| crystal | symmetry | lab value | method | result |
|---|---|---|---|---|
| Os1 Pb1 Pd1 Pt7 | I4/mmm, tetragonal | - | r2SCAN | formation enthalpy -0.04 eV per atom |
| uranyl fluoride | R-3m, rhombohedral | density = 6.37 g/cm³ (computed from X-ray data) | r2SCAN+rVV10 | ρ_calc 6.68 g/cm³; E_hull (compound itself excluded from the hull) -97 meV atom⁻¹; energy of cohesion 6.16 eV per atom |
| Al1 Fe3 Sc1 Ti1 | P63mc, hexagonal | - | r2SCAN | magnetic moment per atom 0.64 μ_B/atom |
| chromium vanadate | P43, tetragonal | - | r2SCAN+U | formation enthalpy -2.32 eV per atom |
| Fe8 Mo2 Nb2 Y1 | P6/mmm, hexagonal | - | r2SCAN | V/N 14.4 Å³/atom |
| KLi2NbO4 | I-42m | - | r2SCAN | magnetic moment per atom 0.00 μ_B/atom |
| Co1 F1 I4 Sc1 | P-42c, tetragonal | - | r2SCAN+U | maximum local magnetic moment 2.62 μ_B; saturation magnetic polarisation Js 0.00 T; energetic preference for ferromagnetism over the lowest-lying alternative ordering -1 meV per magnetic atom |
| Cu1 Li1 O4 Sb1 | Imma, orthorhombic | - | r2SCAN | ρ_calc 5.33 g/cm³; E_hull (compound itself excluded from the hull) 37 meV atom⁻¹; energy of cohesion 4.27 eV per atom |
| Al4TiO8 | C2/m | - | HSE06 | calculated band gap 4.26 eV |
| Ba1 C1 Cd1 F2 O3 | P63/m, hexagonal | - | r2SCAN | magnetic moment per atom 0.00 μ_B/atom |
| FeNbCl6 | C2 | - | r2SCAN+U | ρ_calc 2.82 g/cm³; E_hull (compound itself excluded from the hull) 31 meV atom⁻¹ |
| Au1 Cl6 Cs2 In1 | I4/mmm, tetragonal | - | r2SCAN+rVV10 | magnetic moment per atom 0.00 μ_B/atom |